Computed values

At the DFT-r2SCAN level, Tc2O3F3 [No. 148] shows a V/N of 13.6 A^3/atom.

At the DFT-r2SCAN level, CuNi3Fe [No. 11] shows a V/N of 10.9 A^3/atom.

At the DFT-r2SCAN level, Cu3Mg2Sc2 [No. 166] shows a V/N of 17.7 A^3/atom.

At the DFT-r2SCAN level, Ga3AuBa [No. 63] shows a V/N of 22.4 A^3/atom.

According to DFT-r2SCAN, Al2RhCr [No. 225] has a V/N of 13.7 A^3/atom.

At the DFT-r2SCAN level, K2HgCdF6 [P21/c] shows a V/N of 16.7 A^3/atom.

According to r²SCAN+rVV10, Pu2ScK3S6 [No. 12] has a V/N of 25.4 A^3/atom.

According to DFT-r2SCAN, RhAcSiN [No. 129] has a V/N of 17.4 A^3/atom.

According to r²SCAN+rVV10, C19H12INO [No. 4] has a V/N of 10.9 A^3/atom.

At the DFT-r2SCAN level, GaAlBi [P21/m] shows a V/N of 23.4 A^3/atom.

At the r²SCAN+rVV10 level, OsI2F6 [No. 2] shows a V/N of 19.0 A^3/atom.

According to DFT-r2SCAN, Al2Au8La [No. 2] has a V/N of 18.8 A^3/atom.